Simulation summary

formula  functional  remark  result
amorphous silicon barium zirconium oxynitride (Ba/(Si+Ba+Zr) = 0.31, Zr/(Si+Ba+Zr) = 0.13, N/(N+O) = 0.14)  r²SCAN+rVV10  a learned potential made the glass  material density 3.952 g/cm^3; elastic modulus 69.1 GPa; cation coordination number (mean) 5.31; mean bond length 2.240 Å; formation energy E_f -2.93 eV atom⁻¹
amorphous Co0.71Hf0.2Zr0.09 alloy  r2SCAN meta-GGA  a learned potential made the glass  material density 10.32 g/cm^3; mean coordination 12.3; mean bond length 2.695 Å; formation energy E_f -0.0911 eV atom⁻¹
amorphous Fe0.73Co0.15Ta0.12 alloy  r2SCAN meta-GGA  a learned potential made the glass  material density 9.441 g/cm^3; mean coordination 12.8; mean bond length 2.632 Å; formation energy E_f 0.101 eV atom⁻¹
amorphous silicon magnesium yttrium aluminum oxynitride (Mg/(Si+Mg+Y+Al) = 0.17, Y/(Si+Mg+Y+Al) = 0.11, Al/(Si+Mg+Y+Al) = 0.1, N/(N+O) = 0.2)  r²SCAN+rVV10  a learned potential made the glass  material density 3.052 g/cm^3; elastic modulus 115 GPa; cation coordination number (mean) 4.43; mean bond length 1.853 Å; formation energy E_f -2.68 eV atom⁻¹
amorphous Hf58Y20Nb16Zr6 oxide  r²SCAN+rVV10  a learned potential made the glass  material density 7.722 g/cm^3; elastic modulus 132 GPa; cation coordination number (mean) 6.52; mean bond length 2.139 Å; formation energy E_f -3.61 eV atom⁻¹
a-Ge0.31Te0.281As0.27Se0.139  a learned potential  -  mass density ρ_m 4.945 g/cm^3; atomic number density 33.24 atoms/nm³; mean coordination number ⟨r⟩ 2.944
amorphous Al51Ba39Hf10 oxynitride with 28% N  r²SCAN+rVV10  a learned potential made the glass  material density 4.797 g/cm^3; elastic modulus 75.5 GPa; cation coordination number (mean) 5.03; mean bond length 2.327 Å; formation energy E_f -2.65 eV atom⁻¹
a-Zr0.7Si0.3O2  r²SCAN+rVV10  a learned potential made the glass  material density 4.505 g/cm^3; elastic modulus 107 GPa; cation coordination number (mean) 5.67; mean bond length 2.024 Å; formation energy E_f -3.42 eV atom⁻¹
a-Al0.67Ta0.33O1.83  r²SCAN+rVV10  a learned potential made the glass  material density 5.274 g/cm^3; elastic modulus 138 GPa; cation coordination number (mean) 5.00; mean bond length 1.882 Å; formation energy E_f -3.14 eV atom⁻¹
amorphous Si52B28Ba10Ge10 oxide  r²SCAN+rVV10  a learned potential made the glass  material density 2.724 g/cm^3; elastic modulus 44.4 GPa; cation coordination number (mean) 4.06; mean bond length 1.808 Å; formation energy E_f -2.75 eV atom⁻¹
amorphous Si61Al34Ca5 oxynitride with 31% N  r²SCAN+rVV10  a learned potential made the glass  material density 2.839 g/cm^3; elastic modulus 135 GPa; cation coordination number (mean) 4.25; mean bond length 1.790 Å; formation energy E_f -2.40 eV atom⁻¹
amorphous silicon boron oxynitride (B/(Si+B) = 0.3, N/(N+O) = 0.31)  r²SCAN+rVV10  a learned potential made the glass  material density 2.335 g/cm^3; elastic modulus 87.6 GPa; cation coordination number (mean) 3.66; mean bond length 1.603 Å; formation energy E_f -2.17 eV atom⁻¹
a-Hf0.52Nb0.23Al0.14La0.11O1.99  r²SCAN+rVV10  a learned potential made the glass  material density 7.154 g/cm^3; elastic modulus 122 GPa; cation coordination number (mean) 6.12; mean bond length 2.106 Å; formation energy E_f -3.46 eV atom⁻¹
a-Ti0.43Ta0.38La0.19O2.1  r²SCAN+rVV10  a learned potential made the glass  material density 6.119 g/cm^3; elastic modulus 98.5 GPa; cation coordination number (mean) 6.01; mean bond length 2.086 Å; formation energy E_f -3.30 eV atom⁻¹
amorphous B58Si24Y18 oxynitride with 43% N  r²SCAN+rVV10  a learned potential made the glass  material density 2.942 g/cm^3; elastic modulus 93.9 GPa; cation coordination number (mean) 3.84; mean bond length 1.777 Å; formation energy E_f -2.09 eV atom⁻¹
amorphous As20Sb18Se62  a learned potential  -  mass density ρ_m 4.720 g/cm^3; atomic number density 33.11 atoms/nm³
a-Al0.7P0.3O1.8  r²SCAN+rVV10  a learned potential made the glass  material density 2.866 g/cm^3; elastic modulus 107 GPa; cation coordination number (mean) 4.38; mean bond length 1.724 Å; formation energy E_f -2.95 eV atom⁻¹
amorphous Fe0.55B0.31Zr0.14 alloy  r2SCAN meta-GGA  a learned potential made the glass  material density 6.913 g/cm^3; mean coordination 11.4; mean bond length 2.499 Å; formation energy E_f -0.103 eV atom⁻¹
a-Zn0.35Sn0.23Ga0.22In0.2O1.44  r²SCAN+rVV10  a learned potential made the glass  material density 6.096 g/cm^3; elastic modulus 105 GPa; cation coordination number (mean) 5.02; mean bond length 2.032 Å; formation energy E_f -1.76 eV atom⁻¹
amorphous Fe44Ni33B23  r2SCAN meta-GGA  a learned potential made the glass  material density 7.675 g/cm^3; mean coordination 12.0; mean bond length 2.418 Å; formation energy E_f -0.0307 eV atom⁻¹
amorphous Ge46Se38Te16  r²SCAN+rVV10  a learned potential made the glass  material density 4.992 g/cm^3; elastic modulus 27.4 GPa; mean coordination 2.91; mean bond length 2.540 Å; formation energy E_f -0.0777 eV atom⁻¹
a-Al0.51B0.28Si0.21O1.6  r²SCAN+rVV10  a learned potential made the glass  material density 2.548 g/cm^3; elastic modulus 89.5 GPa; cation coordination number (mean) 3.97; mean bond length 1.668 Å; formation energy E_f -2.94 eV atom⁻¹
a-Nb0.32Ta0.07Te0.61O2.19  r²SCAN+rVV10  a learned potential made the glass  material density 5.343 g/cm^3; elastic modulus 55.9 GPa; cation coordination number (mean) 4.66; mean bond length 1.963 Å; formation energy E_f -1.86 eV atom⁻¹
amorphous Si89Mg6B5 oxynitride with 39% N  r²SCAN+rVV10  a learned potential made the glass  material density 2.701 g/cm^3; elastic modulus 138 GPa; cation coordination number (mean) 3.97; mean bond length 1.695 Å; formation energy E_f -2.10 eV atom⁻¹